First-principles data

| Crystal | Space group | System | Functional | Remark | Most negative stable charge state [e] |
|---|---|---|---|---|---|
| hafnia | No. 29 | Al dopant on a Hf site paired with a Sr dopant on a Hf site | hybrid DFT (HSE06) | shallow levels aren't counted | -3 |